First-principles data

At the DFT (r2SCAN) level, Co3NiRh4 in I4/mmm shows a d(log moment)/d(log volume) of 0.57 and a B of 222 GPa.
According to DFT (r2SCAN), Cr3NiP4 (chromium nickel phosphide) in #6 has a d(log moment)/d(log volume) of 3.11 and a B of 104 GPa.
At the r²SCAN+U level, Ba2YMoO6 (barium yttrium molybdenum oxide) in #12 shows a d(log moment)/d(log volume) of 0.39 and a B of 143 GPa.
At the DFT (r2SCAN) level, intermetallic V2Cr3 in #139 shows a d(log moment)/d(log volume) of 3.69 and a B of 117 GPa.
According to DFT (r2SCAN), intermetallic NiCu in #51 has a d(log moment)/d(log volume) of 2.58 and a B of 187 GPa.
According to DFT (r2SCAN), intermetallic Sc2Co3Ga in #194 has a d(log moment)/d(log volume) of 1.38 and a B of 123 GPa.
At the DFT (r2SCAN) level, Y3Ni7P4 in C2/m shows a d(log moment)/d(log volume) of 3.04 and a B of 149 GPa.
At the DFT (r2SCAN) level, Cr2MnAuN (chromium manganese gold nitride) in #25 shows a d(log moment)/d(log volume) of 0.74 and a B of 143 GPa.
According to DFT (r2SCAN), La2Fe5B4 in Fmmm has a d(log moment)/d(log volume) of 1.70 and a B of 140 GPa.
According to DFT (r2SCAN), LaY3Mn4Si4 (lanthanum yttrium manganese silicide) in #99 has a d(log moment)/d(log volume) of 0.57 and a B of 78.6 GPa.
At the DFT (r2SCAN) level, Ba3AlO4 (barium aluminum oxide) in #62 shows a d(log moment)/d(log volume) of 0.34 and a B of 62.0 GPa.
According to DFT (r2SCAN), Ti4PdZn5 in P4/mmm has a d(log moment)/d(log volume) of 3.36 and a B of 124 GPa.
At the DFT (r2SCAN) level, intermetallic MgMnSn in #129 shows a d(log moment)/d(log volume) of 0.48 and a B of 54.1 GPa.
According to DFT (r2SCAN), Ca8NiZn2 in C2/m has a d(log moment)/d(log volume) of -0.46 and a B of 21.2 GPa.
At the DFT (r2SCAN) level, intermetallic ZrFe5 in #191 shows a d(log moment)/d(log volume) of 0.77 and a B of 152 GPa.
At the DFT (r2SCAN) level, Ni15Al4Si (nickel aluminum silicide) in #123 shows a d(log moment)/d(log volume) of 1.01 and a B of 209 GPa.
At the DFT (r2SCAN) level, intermetallic Co3Ga4 in #166 shows a d(log moment)/d(log volume) of 7.69 and a B of 141 GPa.
According to DFT (r2SCAN), intermetallic HfCoNiZn in #216 has a d(log moment)/d(log volume) of 1.38 and a B of 160 GPa.
According to DFT (r2SCAN), Y6CoGa2 in P-62m has a d(log moment)/d(log volume) of 1.43 and a B of 54.9 GPa.
At the DFT (r2SCAN) level, intermetallic Fe3Co4 in #166 shows a d(log moment)/d(log volume) of 0.43 and a B of 197 GPa.
According to DFT (r2SCAN), intermetallic Gd3Cu4Sn4 in #71 has a d(log moment)/d(log volume) of 0.02 and a B of 86.8 GPa.
At the DFT (r2SCAN) level, Y2CoSi in Amm2 shows a d(log moment)/d(log volume) of 1.44 and a B of 72.0 GPa.
According to DFT (r2SCAN), Co6Ga5Ge in Cmmm has a d(log moment)/d(log volume) of 1.88 and a B of 186 GPa.
According to DFT (r2SCAN), intermetallic Y3Co4 in #71 has a d(log moment)/d(log volume) of 1.08 and a B of 84.5 GPa.
According to DFT (r2SCAN), intermetallic VCrIr2 in #123 has a d(log moment)/d(log volume) of 1.66 and a B of 265 GPa.
According to DFT (r2SCAN), Fe5Zn2Al in I4/mmm has a d(log moment)/d(log volume) of 0.51 and a B of 153 GPa.
According to DFT (r2SCAN), ordered Cr2Ga0.5Al0.5 in #123 has a d(log moment)/d(log volume) of 1.81 and a B of 104 GPa.
At the DFT (r2SCAN) level, Y3CrAl3Si2 (yttrium chromium aluminum silicide) in #189 shows a d(log moment)/d(log volume) of 0.89 and a B of 90.5 GPa.
According to DFT (r2SCAN), intermetallic Hf2TaMn3 in #194 has a d(log moment)/d(log volume) of 1.85 and a B of 106 GPa.
According to r²SCAN+rVV10, LaYSb (lanthanum yttrium antimonide) in #129 has a d(log moment)/d(log volume) of -0.09 and a B of 60.3 GPa.
At the DFT (r2SCAN) level, intermetallic Mn3Pd5 in #123 shows a d(log moment)/d(log volume) of 0.39 and a B of 149 GPa.
At the DFT (r2SCAN) level, EuCd2P2 in P-3m1 shows a d(log moment)/d(log volume) of 0.01 and a B of 60.2 GPa.